| formula | space group | method | hole eff. mass (directional harmonic avg.) [m₀] |
|---|---|---|---|
| Sr8N4O | F-43m | rSCAN | 0.686 |